Computed values

Compound; Symmetry; System; Method; Remark; Result
(101)-oriented tetragonal VIr surface; -; d_slab = 8.7 Å; MS-PBEl; -; density of states within about 0.2 eV of the Fermi energy 0.832 states/eV per atom
(101̄0)-oriented La₃Ir₂PtSn₃ surface; No. 189; d_slab = 13.0 Å; r²SCAN; -; density of states within about 0.2 eV of the Fermi energy 0.525 states/eV per atom
FeNiTe; No. 164; -; r²SCAN+rVV10; -; "density of states within about 0.2 eV of the Fermi energy 0.575 states/eV per atom; spin polarization ratio near the Fermi energy -3.03 %; Hill shear modulus 26.63 GPa; polycrystalline Young's modulus (Hill) 68.48 GPa; elastic stiffness constant C11 157.3 GPa; elastic stiffness constant C12 73.57 GPa"
Hf₃ZrBi₂P₂; No. 156; -; GGA-PBEsol; -; density of states within about 0.2 eV of the Fermi energy 0.267 states/eV per atom
(112̄0)-oriented NiAgCu₂ surface; No. 166; d_slab = 5.2 Å; HSE; -; "density of states within about 0.2 eV of the Fermi energy 0.282 states/eV per atom; spin polarization ratio near the Fermi energy -6.41 %; maximum local spin moment 1.008 μ_B"
(100)-oriented Ca₂Pd₃ surface; No. 127; d_slab = 7.0 Å; r²SCAN; -; density of states within about 0.2 eV of the Fermi energy 0.355 states/eV per atom
Ag4Cu3; C2/m; (001) surface, 15.1 Å film; r²SCAN+D4; -; density of states within about 0.2 eV of the Fermi energy 0.297 states/eV per atom
TiRu₂Ni₃Al₄; -; (110) thin film, ~8 Å thick; HSE12s; -; density of states within about 0.2 eV of the Fermi energy 0.318 states/eV per atom
(010)-oriented NiAgIn₂ surface; No. 44; d_slab = 10.8 Å; HISS; doubtful: the cell's symmetry or starting geometry may have kept it from a lower structure; density of states within about 0.2 eV of the Fermi energy 0.324 states/eV per atom
Hf2ZrIrAu2Al3; Amm2; (010) surface, 17.5 Å film; WC; -; density of states within about 0.2 eV of the Fermi energy 0.569 states/eV per atom
CoCuAl2; Fm-3m; (110) surface, 6.1 Å film; HSE; -; density of states within about 0.2 eV of the Fermi energy 0.439 states/eV per atom
BaMgAu₂Zn; No. 119; -; r²SCAN; -; density of states within about 0.2 eV of the Fermi energy 0.401 states/eV per atom
(110)-oriented ordered Zr₀.₂Ti₀.₈Fe surface; No. 123; d_slab = 4.2 Å; GGA-PBEsol; -; "density of states within about 0.2 eV of the Fermi energy 1.360 states/eV per atom; spin polarization ratio near the Fermi energy -39.53 %; maximum local spin moment 1.260 μ_B"
CaNiGe; P4/nmm; (100) surface, 6.2 Å film; LDA; -; density of states within about 0.2 eV of the Fermi energy 0.692 states/eV per atom
RhPd8; I4/mmm; -; r²SCAN+SOC; -; density of states within about 0.2 eV of the Fermi energy 2.021 states/eV per atom
(110)-oriented TiV₂Mo surface; No. 216; d_slab = 4.3 Å; LDA; -; density of states within about 0.2 eV of the Fermi energy 1.782 states/eV per atom
(101̄0)-oriented HfRuGa surface; No. 189; d_slab = 6.1 Å; GGA-PBEsol; -; density of states within about 0.2 eV of the Fermi energy 1.021 states/eV per atom
TaAu5; C2/m; -; LDA; -; density of states within about 0.2 eV of the Fermi energy 0.460 states/eV per atom
PdIn2; I4/mcm; (100) surface, 13.1 Å film; HSE; -; density of states within about 0.2 eV of the Fermi energy 0.338 states/eV per atom
(110)-oriented Ta₃Mo₂Fe surface; No. 123; d_slab = 8.9 Å; GGA-PBEsol; -; "density of states within about 0.2 eV of the Fermi energy 0.879 states/eV per atom; spin polarization ratio near the Fermi energy 5.54 %; maximum local spin moment 0.880 μ_B"
(110)-oriented TiV₅ surface; No. 12; d_slab = 7.3 Å; HSE; -; density of states within about 0.2 eV of the Fermi energy 0.695 states/eV per atom
ZrPd₄Zn₅; No. 123; -; r²SCAN; -; density of states within about 0.2 eV of the Fermi energy 0.384 states/eV per atom
BaMgIn3; I-4m2; (100) surface, 4.8 Å film; GGA-PBEsol; -; density of states within about 0.2 eV of the Fermi energy 0.499 states/eV per atom
SrCuO₂; -; (100) thin film, ~9 Å thick; HSE; -; density of states within about 0.2 eV of the Fermi energy 0.214 states/eV per atom